[r²SCAN-D4/SMD//B3LYP-D4] aqueous Sn(OH)2F-OSn(OH)3 + HF reaction (Sn–O cleavage, SnO2 cluster model), 3 further explicit waters, etchant at 1 mol/L, a path on which the metal first binds the new group (remark: this method missed its lab check; no saddle was found, so a constrained structure stands in for it; includes the metal's uptake of water; the metal may hold too few waters; forms with a further bridge, which can be much lower, were left out): Gibbs energy of the second transition state relative to the separated reactants (Sn-O breaks, 25 °C) = -66.5 kJ/mol
[ωB97M-V/SMD//B3LYP-D4] the aqueous cleavage of the Si-Si bond of Si(BH3⁻)(SiH3)(OH)-SiH3 (a cluster model of silicon with boron) by HF, 3 further explicit waters, etchant at 1 mol/L, direct path with no adduct (remark: this method missed its lab check; in ωB97M-V/SMD it lies below a neighboring minimum, so is no barrier from that side): Gibbs energy of the second transition state relative to the separated reactants (2 H transfers, 25 °C) = 59.3 kJ/mol
[ωB97M-V/SMD//B3LYP-D4] Si–O hydrolysis (cluster: SiF3-OSiF3, model for: SiO2, reagent and solvent: water), 3 further explicit waters, in pure water, associative path (remark: this method missed its lab check; in ωB97M-V/SMD it lies below a neighboring minimum, so is no barrier from that side): Gibbs energy of the second transition state relative to the separated reactants (H transfer, 25 °C) = -9.3 kJ/mol
[r²SCAN-D4/SMD//B3LYP-D4] the aqueous cleavage of the Si-N bond of Si(NH2)2(OH)-NHSiH3 (a cluster model of silicon nitride) by HF, 3 further explicit waters, etchant at 1 mol/L, associative path (remark: this method missed its lab check; in ωB97M-V/SMD it lies below a neighboring minimum, so is no barrier from that side): Gibbs energy of the second transition state relative to the separated reactants (H transfer, 25 °C) = -14.6 kJ/mol, Gibbs energy of the fifth transition state relative to the separated reactants (H transfer, 25 °C) = -36.1 kJ/mol, Gibbs energy of the seventh transition state relative to the separated reactants (Si-N breaks, 25 °C) = -25.5 kJ/mol
[ωB97M-V/C-PCM//B3LYP-D4] cleavage of the Y–O bond by H2O2 (O–O bond retained) in water for the YCl2(H2O)-OY(OH)2(H2O) cluster model of Y2O3, 3 further explicit waters, etchant at 1 mol/L, a path on which the metal first binds the new group (remark: this method missed its lab check; in ωB97M-V/SMD it lies below a neighboring minimum, so is no barrier from that side; includes the metal's uptake of water; the metal may hold too few waters; forms with a further bridge, which can be much lower, were left out): Gibbs energy of the second transition state relative to the separated reactants (H transfer, 25 °C) = -125.8 kJ/mol
[ωB97M-V/SMD//B3LYP-D4] the aqueous oxidation of the Ge-H bond of Ge(OH)3-H by HO2⁻, 3 further explicit waters, etchant at 1 mol/L, multistep oxidation (remark: this method missed its lab check; probably too high, as this functional overestimates saddles with a long O-O bond): Gibbs energy of the second transition state relative to the separated reactants (H-O forms, Ge-H breaks and O-O breaks, 25 °C) = 93.3 kJ/mol
[r²SCAN-D4/SMD//B3LYP-D4] F⁻-assisted hydrolysis of the Si–O bond in Si(OH)2F-OSiH3 (SiO2 cluster model) in aqueous solution, 3 further explicit waters, etchant at 1 mol/L, associative path (remark: this method missed its lab check; in ωB97M-V/SMD it lies below a neighboring minimum, so is no barrier from that side; the vibrations don't confirm a saddle): Gibbs energy of the second transition state relative to the separated reactants (H transfer, 25 °C) = 26.9 kJ/mol
[r²SCAN-D4/SMD//B3LYP-D4] aqueous cleavage of the Si-N bond of Si(SiH3)(NH2)2-NHSiH3 (a cluster model of silicon-rich nitride) by acid hydrolysis with H3O⁺, 3 further explicit waters, etchant at 1 mol/L, associative path (remark: this method missed its lab check; in ωB97M-V/SMD it lies below a neighboring minimum, so is no barrier from that side): Gibbs energy of the second transition state relative to the separated reactants (H transfer, 25 °C) = -19.5 kJ/mol, Gibbs energy of the third transition state relative to the separated reactants (H transfer, 25 °C) = -10.6 kJ/mol
[ωB97M-V/C-PCM//B3LYP-D4] aqueous cleavage of the Si-As bond of Si(OH)3-AsH2 (a cluster model of arsenic-doped silicon) by F⁻, 3 further explicit waters, etchant at 1 mol/L, associative path (remark: this method missed its lab check; in ωB97M-V/SMD it lies below a neighboring minimum, so is no barrier from that side): Gibbs energy of the second transition state relative to the separated reactants (Si-As breaks, 25 °C) = 11.7 kJ/mol
[PBE0-D3(BJ)/SMD//B3LYP-D4] aqueous MoO2(OH)-OMoO2OH + F⁻ reaction (Mo–O cleavage, MoO3 cluster model), 3 further explicit waters, etchant at 1 mol/L, a path on which the metal first binds the new group (remark: this method missed its lab check; the vibrations don't confirm a saddle; includes the metal's uptake of water; the metal may hold too few waters; forms with a further bridge, which can be much lower, were left out): Gibbs energy of the second transition state relative to the separated reactants (Mo-O breaks, 25 °C) = -17.2 kJ/mol
[r²SCAN-D4/SMD//B3LYP-D4] aqueous Si–Si hydrolysis of the silicon model cluster SiH(OH)2–SiH3, 3 further explicit waters, in pure water, direct path with no adduct (remark: this method missed its lab check; in ωB97M-V/SMD it lies below a neighboring minimum, so is no barrier from that side): Gibbs energy of the second transition state relative to the separated reactants (2 H transfers, 25 °C) = 47.0 kJ/mol
[PBE0-D3(BJ)/SMD//B3LYP-D4] the aqueous cleavage of the Si-O bond of Si(OSiH3)2(OH)-OSiH3 (a cluster model of SiO2) by HF with H3PO4, 3 further explicit waters, etchant at 1 mol/L, its parts already together, associative path (remark: this method missed its lab check; in ωB97M-V/SMD it lies below a neighboring minimum, so is no barrier from that side): Gibbs energy of the second transition state relative to the separated reactants (H transfer, 25 °C) = 40.8 kJ/mol
[PBE0-D3(BJ)/SMD//B3LYP-D4] aqueous cleavage of the Ge-Ge bond of GeH3-GeH3 (a cluster model of germanium) by HF2⁻, 3 further explicit waters, etchant at 1 mol/L, direct path with no adduct (remark: this method missed its lab check; in ωB97M-V/SMD it lies below a neighboring minimum, so is no barrier from that side): Gibbs energy of the second transition state relative to the separated reactants (H transfer, 25 °C) = 144.8 kJ/mol
[LC-ωPBE-D3(BJ)/SMD//B3LYP-D4] the aqueous cleavage of the In-O bond of In(OH)2(H2O)-OIn(OH)2(H2O) (a cluster model of In2O3) by HF2⁻ with NH4⁺, 3 further explicit waters, etchant at 1 mol/L, its parts already together, a path on which the metal first binds the new group (remark: this method missed its lab check; no saddle was found, so a constrained structure stands in for it; in ωB97M-V/SMD it lies below a neighboring minimum, so is no barrier from that side; includes the metal's uptake of water; the metal may hold too few waters; forms with a further bridge, which can be much lower, were left out): Gibbs energy of the second transition state relative to the separated reactants (In-O breaks, 25 °C) = -35.2 kJ/mol
[PBE0-D3(BJ)/SMD//B3LYP-D4] reaction of Si(OH)3-NH2 (SiN cluster model) with liquid water to break the Si-N bond, 6 further explicit waters, in pure water, associative path (remark: this method missed its lab check; in ωB97M-V/SMD it lies below a neighboring minimum, so is no barrier from that side): Gibbs energy of the second transition state relative to the separated reactants (H transfer, 25 °C) = 35.7 kJ/mol, Gibbs energy of the third transition state relative to the separated reactants (2 H transfers, 25 °C) = 32.8 kJ/mol
[ωB97M-V/SMD//B3LYP-D4] the aqueous oxidation of the Ge-Te bond of GeH2(OH)-TeGeH3 (a cluster model of GeTe) by Br2, 3 further explicit waters, etchant at 1 mol/L, multistep oxidation (remark: this method missed its lab check; the vibrations don't confirm a saddle): Gibbs energy of the second transition state relative to the separated reactants (Ge-O forms, Ge-Te breaks and Br-Br breaks, 25 °C) = -41.5 kJ/mol
[ωB97M-V/C-PCM//B3LYP-D4] the aqueous oxidation of the Ga-As bond of Ga(OH)2(H2O)-AsH2 (a cluster model of GaAs) by H2O2, no further explicit waters, etchant at 1 mol/L, multistep oxidation (remark: this method missed its lab check; probably too high, as this functional overestimates saddles with a long O-O bond; includes the metal's uptake of water; the metal may hold too few waters): Gibbs energy of the second transition state relative to the separated reactants (Ga-O forms, As-O forms, Ga-As breaks, O-O breaks and 2 H transfers, 25 °C) = 123.9 kJ/mol
[ωB97M-V/SMD//B3LYP-D4] the aqueous cleavage of the Si-O bond of Si(OSiH3)(OH)2-OSiH3 (a cluster model of SiO2) by HF2⁻, 3 further explicit waters, etchant at 1 mol/L, associative path (remark: this method missed its lab check; in ωB97M-V/SMD it lies below a neighboring minimum, so is no barrier from that side; the vibrations don't confirm a saddle): Gibbs energy of the second transition state relative to the separated reactants (H transfer, 25 °C) = 32.7 kJ/mol
[LC-ωPBE-D3(BJ)/SMD//B3LYP-D4] aqueous cleavage of the Si-Cl bond of Si(OSiH3)2(OH)-Cl (a cluster model of SiO2 with leftover Cl) by HF, 3 further explicit waters, etchant at 1 mol/L, associative path (remark: this method missed its lab check; in ωB97M-V/SMD it lies below a neighboring minimum, so is no barrier from that side): Gibbs energy of the second transition state relative to the separated reactants (Si-Cl breaks, 25 °C) = 29.1 kJ/mol
[LC-ωPBE-D3(BJ)/SMD//B3LYP-D4] aqueous cleavage of the P-O bond of PO(OH)2-OPO(OH)2 (a cluster model of phosphosilicate glass) by HF with H3O⁺, 3 further explicit waters, etchant at 1 mol/L, its parts already together, associative path (remark: this method missed its lab check; in ωB97M-V/SMD it lies below a neighboring minimum, so is no barrier from that side): Gibbs energy of the second transition state relative to the separated reactants (H transfer, 25 °C) = 38.6 kJ/mol
[r²SCAN-D4/SMD//B3LYP-D4] the aqueous cleavage of the Si-O bond of Si(OSiH3)2(OCH3)-OSiH3 (a cluster model of SiO2) by HF, 3 further explicit waters, etchant at 1 mol/L, associative path (remark: this method missed its lab check; in ωB97M-V/SMD it lies below a neighboring minimum, so is no barrier from that side): Gibbs energy of the second transition state relative to the separated reactants (H transfer, 25 °C) = 37.3 kJ/mol, Gibbs energy of the third transition state relative to the separated reactants (Si-O breaks, 25 °C) = 46.1 kJ/mol
[LC-ωPBE-D3(BJ)/SMD//B3LYP-D4] reaction of Si(NH2)3-NHSiF3 (SiN cluster model) with liquid water to break the Si-N bond, 3 further explicit waters, in pure water, associative path (remark: this method missed its lab check; in ωB97M-V/SMD it lies below a neighboring minimum, so is no barrier from that side): Gibbs energy of the second transition state relative to the separated reactants (2 H transfers, 25 °C) = 61.3 kJ/mol
[ωB97M-V/SMD//B3LYP-D4] the aqueous cleavage of the Si-Si bond of Si(SiH3)(SnH3)(OH)-SiH3 (a cluster model of SiGeSn) by HF, 3 further explicit waters, etchant at 1 mol/L, associative path (remark: this method missed its lab check; a structure keeps a stray imaginary mode): Gibbs energy of the second transition state relative to the separated reactants (Si-Si breaks and 2 H transfers, 25 °C) = 94.1 kJ/mol
[DLPNO-CCSD(T)/CBS//B3LYP-D4 plus ωB97M-V/SMD solvation] the aqueous cleavage of the Si-N bond of Si(NH2)3-NHSiH3 (a cluster model of silicon nitride) by HF, 3 further explicit waters, etchant at 1 mol/L, associative path (remark: this method missed its lab check; in ωB97M-V/SMD it lies below a neighboring minimum, so is no barrier from that side): Gibbs energy of the second transition state relative to the separated reactants (H transfer, 25 °C) = 9.1 kJ/mol, Gibbs energy of the fourth transition state relative to the separated reactants (Si-N breaks, 25 °C) = -3.6 kJ/mol
[PBE0-D3(BJ)/SMD//B3LYP-D4] aqueous cleavage of the Si-N bond of Si(NH2)2(OH)-NHSiH3 (a cluster model of silicon nitride) by NH2OH (by its O), 3 further explicit waters, etchant at 1 mol/L, associative path (remark: this method missed its lab check; in ωB97M-V/SMD it lies below a neighboring minimum, so is no barrier from that side): Gibbs energy of the second transition state relative to the separated reactants (H transfer, 25 °C) = 9.2 kJ/mol
[ωB97M-V/C-PCM//B3LYP-D4] the aqueous cleavage of the Si-O bond of SiF3-OSi(OH)3 (a cluster model of SiO2) by water (helped by H2PO4⁻), 3 further explicit waters, etchant at 1 mol/L, associative path (remark: this method missed its lab check; in ωB97M-V/SMD it lies below a neighboring minimum, so is no barrier from that side): Gibbs energy of the second transition state relative to the separated reactants (H transfer, 25 °C) = -12.6 kJ/mol, Gibbs energy of the third transition state relative to the separated reactants (H transfer, 25 °C) = 19.7 kJ/mol
[r²SCAN-D4/SMD//B3LYP-D4] GeF3-GeH3 + CH3COOOH reaction (aqueous Ge-Ge oxidation, cluster model of Ge), 3 further explicit waters, etchant at 1 mol/L, multistep oxidation (remark: this method missed its lab check; in ωB97M-V/SMD it lies below a neighboring minimum, so is no barrier from that side): Gibbs energy of the second transition state relative to the separated reactants (H transfer, 25 °C) = 15.7 kJ/mol
[ωB97M-V/C-PCM//B3LYP-D4] aqueous Si(NHSiH3)(OSiH3)(OH)-OSiH3 + H3PO4 reaction (Si–O cleavage, silicon oxynitride cluster model), 3 further explicit waters, etchant at 1 mol/L, associative path (remark: this method missed its lab check; in ωB97M-V/SMD it lies below a neighboring minimum, so is no barrier from that side): Gibbs energy of the second transition state relative to the separated reactants (2 H transfers, 25 °C) = 59.9 kJ/mol
[ωB97M-V/SMD//B3LYP-D4] the aqueous cleavage of the Si-N bond of Si(NH2)2F-NHSiH3 (a cluster model of silicon nitride) by water, 1 further explicit water, in pure water, associative path (remark: this method missed its lab check; in ωB97M-V/SMD it lies below a neighboring minimum, so is no barrier from that side): Gibbs energy of the second transition state relative to the separated reactants (H transfer, 25 °C) = 41.9 kJ/mol, Gibbs energy of the third transition state relative to the separated reactants (H transfer, 25 °C) = 42.4 kJ/mol
[ωB97M-V/C-PCM//B3LYP-D4] the aqueous cleavage of the Si-N bond of Si(NH2)2(OH)-NHSiH3 (a cluster model of silicon nitride) by water (helped by acetic acid), 3 further explicit waters, etchant at 1 mol/L, associative path (remark: this method missed its lab check; in ωB97M-V/SMD it lies below a neighboring minimum, so is no barrier from that side): Gibbs energy of the second transition state relative to the separated reactants (H transfer, 25 °C) = 20.8 kJ/mol, Gibbs energy of the fifth transition state relative to the separated reactants (H transfer, 25 °C) = -6.6 kJ/mol
[LC-ωPBE-D3(BJ)/SMD//B3LYP-D4] aqueous-phase Si–N bond breaking by H2SO4 in silicon nitride modeled by the Si(NH2)2F-NHSiH3 cluster, 3 further explicit waters, etchant at 1 mol/L, its parts already together, associative path (remark: this method missed its lab check; in ωB97M-V/SMD it lies below a neighboring minimum, so is no barrier from that side): Gibbs energy of the second transition state relative to the separated reactants (H transfer, 25 °C) = -36.9 kJ/mol, Gibbs energy of the third transition state relative to the separated reactants (H transfer, 25 °C) = -56.4 kJ/mol, Gibbs energy of the fifth transition state relative to the separated reactants (H transfer, 25 °C) = -81.0 kJ/mol
[LC-ωPBE-D3(BJ)/SMD//B3LYP-D4] aqueous scission of the indium–oxygen bond in InF2(H2O)-OIn(OH)2(H2O) (a molecular model for In2O3) by HF in the presence of H3O⁺, 3 further explicit waters, etchant at 1 mol/L, its parts already together, a path on which the metal first binds the new group (remark: this method missed its lab check; in ωB97M-V/SMD it lies below a neighboring minimum, so is no barrier from that side; includes the metal's uptake of water; the metal may hold too few waters; forms with a further bridge, which can be much lower, were left out): Gibbs energy of the second transition state relative to the separated reactants (In-O breaks, 25 °C) = -88.3 kJ/mol